Simulation summary

| compound | symmetry | case | theory | remark | result |
|---|---|---|---|---|---|
| Mo | Im-3m | ordered alloy with Te on 1 of 16 Mo sites, neutral Mo15Te cell of symmetry Pm-3m, in tension along [100], other stresses relaxed | DFT (r2SCAN) | - | volume change at 13.4% tensile strain 4.5 %; volume change at 15% tensile strain 4.7 %; volume change at 17.5% tensile strain 4.5 % |
| FeAl | Pm-3m | tensile axis ∥ [110], all other σij = 0 | DFT (r2SCAN) | a lower, probably false magnetic state was set aside; run without spin, though a magnetic state lies lower at the highest stress; past the first instability in r2SCAN | volume change at 7.5% tensile strain 4.5 %; volume change at 10% tensile strain 6.2 %; volume change at 12.5% tensile strain 8.1 %; volume change at 15% tensile strain 10.0 %; volume change at 17.5% tensile strain 11.9 %; volume change at 20% tensile strain 13.9 % |
| Cu | Fm-3m | tensile axis ∥ [211], all other σij = 0 | DFT (r2SCAN) | past the first instability in r2SCAN | volume change at 10% tensile strain 3.9 %; volume change at 12.5% tensile strain 4.8 %; volume change at 15% tensile strain 5.8 %; volume change at 17.5% tensile strain 6.6 %; volume change at 20% tensile strain 7.4 %; volume change at 22.5% tensile strain 8.2 % |
| CdTe | F-43m | in biaxial tension in (111), equal strains in the plane, free along its normal | DFT (r2SCAN) | past the first instability in r2SCAN | relative volume change at 16% biaxial strain 21.6 %; relative volume change at 18% biaxial strain 24.7 %; relative volume change at 20% biaxial strain 28.0 %; relative volume change at 22% biaxial strain 31.3 %; relative volume change at 24% biaxial strain 34.8 %; relative volume change at 26% biaxial strain 38.2 % |
| CoSi2 | Fm-3m | C1 fluorite lattice, fully relaxed shear along [1-10] on the (111) plane | DFT (r2SCAN) | - | volume strain εV under 1.4% applied shear strain 0.0 %; volume strain εV under 3.5% applied shear strain 0.0 %; volume strain εV under 7% applied shear strain 0.1 %; volume strain εV under 10.5% applied shear strain 0.2 % |
| Rh2Si | Pnma | structure type Co2Si, lattice parameters b < a < c, [010] tensile test under uniaxial stress conditions | DFT (r2SCAN) | past the first instability in r2SCAN | volume change at 20% tensile strain 6.2 % |
| AlN | F-43m | (111)[1-10] shear loading, all other σij = 0 | DFT (r2SCAN) | - | volume strain εV under 35% applied shear strain -6.6 % |
| CoAl | Pm-3m | tensile axis ∥ [211], all other σij = 0 | DFT (r2SCAN) | run without spin, though a magnetic state lies lower at the highest stress | volume change at 1% tensile strain 0.6 %; volume change at 2.5% tensile strain 1.5 %; volume change at 5% tensile strain 2.9 %; volume change at 7.5% tensile strain 4.2 %; volume change at 10% tensile strain 5.5 %; volume change at 12.5% tensile strain 6.8 % |